r2SCAN predicts that a (112̄0)-oriented Hg2 Se2 Te3 Zn3 surface (R3m, #160) (thickness t = 8.6 Å) has a CBM depth below vacuum of 4.17 eV.
PBEsol gives the (100) surface of Mg2ZnN2 (C2/m) (9.3 Å film) a CBM depth below vacuum of 3.71 eV.
TASK gives a (110)-oriented full-Heusler Ba₂AuSb surface (thickness t = 14.3 Å) a CBM depth below vacuum of 1.47 eV.
PBEsol predicts that the (100) surface of FrCuO2 (Cmcm) (5.5 Å film) has a CBM depth below vacuum of 2.08 eV.
r2SCAN gives the (11-20) surface of CdInSbSe (R3m) (11.2 Å film) a CBM depth below vacuum of 4.00 eV.
HSEsol gives an isolated sheet of Hg1 Po1 Se2 (C2/m, #12) (1 ML) a CBM depth below vacuum of 3.73 eV.
HSE06 predicts that a sheet of ZnBi2F12 has a CBM depth below vacuum of 7.48 eV.
r²SCAN+D3(BJ) predicts that a sheet of ZrOTe (P4/nmm) (1 layer) has a CBM depth below vacuum of 4.46 eV.